DFT results

r²SCAN predicts that ordered Ta0.25Nb0.75Pt (Fmm2, No. 42) has a ρ of 15.88 g/cc, a mean nearest-neighbour (NN) spacing of 2.786 angstrom, an a-axis length of 5.578 angstrom, a unit-cell parameter b of 9.256 angstrom, a unit-cell parameter c of 10.05 angstrom and an average bond length from Nb to its 12 closest atoms of 2.844 angstrom.
HSE03 predicts that Si7C (Pmm2, No. 25) (under uniaxial strain of -2.4% in the [100] direction, other dimensions fixed) has a calculated band gap of 0.00 eV.
G0W0+BSE gives zircon-type ScVO4 (I41/amd) an Eb^exc of the direct-exciton ground state of 0.782 eV and a refractive index n at 589 nm with electron-hole interaction of 2.195.
r²SCAN predicts that HfTiB4 (Pmmm) has an electron-phonon resistivity at 300 K of 6.4 μΩ-cm.
r²SCAN gives NaLaTe2 (R-3m, No. 166) a harmonic mean of the directional hole effective masses of 0.886 m₀.
r²SCAN+rVV10 gives Sc2SeTe2 (R-3m, No. 166) a volume per atom of 27.5 A^3/atom.
PBEsol predicts that BaIrGe (P4/nmm) has a bulk elastic modulus of 26 GPa.
HSE06 predicts that NiFBr (P2_1/m, No. 11) has a calculated band gap of 3.33 eV.
HSE06 gives YPd2As2 (P-3m1, No. 164) a volume per atom of 19.5 A^3/atom.
revTPSS gives Sr2BeN2 (I4/mmm) (on the lattice of Ca2BeN2) a calculated direct band gap of 0.946 eV.
HSE06 gives Ba2PdAuP2 (P-6m2, No. 187) (at 2 gigapascals) a calculated band gap of 0.00 eV.
r²SCAN gives Sc3AuGa2 (P4/mmm) a density of states within about 0.2 eV of the Fermi energy of 0.634 states/eV per atom, a polarization-averaged intraband plasma energy of 3.435 eV, an ωp (basal plane) of 3.730 eV, an ωp ∥ c of 2.752 eV, a product of resistivity and electron mean free path, averaged over directions of 18.59 10⁻¹⁶ Ω m² and a ρλ figure of merit for basal-plane transport of 15.66 10⁻¹⁶ Ω m².
LDA gives Ga2TeS (P63mc) a calculated direct band gap of 0.579 eV.
PBEsol+SOC gives ScCo4Au (F-43m) a highest spin moment of any atom of 1.489 μB and a maximum on-site orbital magnetic moment (absolute value) of 0.087 μB.
PET-OMat-S (machine-learned potential) predicts that La3AuS6 (P-1, No. 2) ((001) biaxial strain, ε∥ = -3.6%, ε⊥ = 0) has an energy relative to the unstrained structure of 33.55 meV/atom and an average of the two in-plane principal stresses (tension taken as positive) of -6.188 GPa.
r²SCAN gives Ca3PtAl3Sn2 (P-62m, No. 189) (remark: doubtful: the average over energy may be far from the value at the Fermi level itself, and can even change the other way) a density of states within about 0.2 eV of the Fermi energy of 0.353 states/eV per atom.
MS2 gives ordered TaW0.5Mo0.5 (Fm-3m, No. 225) a density of states within about 0.2 eV of the Fermi energy of 0.664 states/eV per atom and an average band velocity magnitude at EF of 7.175 10⁵ m/s.
SCAN gives MgRuAgSi (F-43m, No. 216) a heat of formation of -0.05 eV atom⁻¹.
HSE06 gives ordered BaSi0.5Ge0.5Se3 (C2, No. 5) a ρ of 4.698 g/cc, a mean nearest-neighbour (NN) spacing of 2.492 angstrom, an a-axis length of 11.75 angstrom, a unit-cell parameter b of 9.529 angstrom, a unit-cell parameter c of 5.374 angstrom and a lattice angle β of the conventional cell of 94.08 degrees.
r²SCAN predicts that InGa5P3Sb3 (P3m1, No. 156) (at 1 gigapascals) has a volume per atom of 25.0 A^3/atom.
vdW-DF3-opt2 gives KNa2VO4 (I-42m, No. 121) (at 7.5 gigapascals) a volume per atom of 13.2 A^3/atom.
r²SCAN gives TaVMoIr (F-43m, No. 216) a ρ of 14.26 g/cc, a mean nearest-neighbour (NN) spacing of 2.699 angstrom, an a-axis length of 6.234 angstrom and a ⟨dNN⟩ (Ir site, 8-fold coordination) of 2.699 angstrom.
HSE06 predicts that ZnCd3SeTe3 (R3m) has a heat of formation of -0.60 eV atom⁻¹.
rVV10 predicts that As3PSe6 (Pm) has a Hill-averaged shear modulus GH of 18.59 GPa, a Hill-averaged Young's modulus of 46.59 GPa and a Poisson's ratio (Hill) of 0.253.